Simulation summary

| Formula | Symmetry | System | Theory | Magnetization M [μB/atom] |
|---|---|---|---|---|
| MnI2 | C2/m, #12 | - | DFT (LDA) | 0.00 |
| Ta2Mn3Al | P4/mmm, #123 | (110) in-plane biaxial strain of -3.6% | LDA+SOC | 0.20 |
| Cr4ZrSe8 | P-3m1 | - | OFR2 | 0.87 |
| Cs2NaVI6 | P-3m1, #164 | [1-100]–[0001] shear strain: +4.5% | r2SCAN+SOC | 0.20 |
| Mg3MnO4 | Pmmm, #47 | (010) in-plane biaxial strain of +1.6% | DFT (LDA) | 0.00 |
| CoFeAs | P4/nmm | - | r2SCAN+SOC | 0.80 |
| Mg2ScNi9 | R-3m | -1% biaxial strain in the (0001) plane | DFT (r2SCAN) | 0.23 |
| MnFeSe2 | P-4m2, #115 | uniaxial strain ∥ [001]: -1.5% | r2SCAN+D3(BJ) | 1.01 |
| Co2Pt3 | R-3m, #166 | - | DFT (PBEsol) | 0.82 |
| Co2InAg3Al4 | Amm2, #38 | - | hybrid DFT (HSE06) | 0.14 |
| FePt5 | P4/mmm | - | TM | 0.61 |
| K2MnF4 | Fmmm | - | mBJ | 0.00 |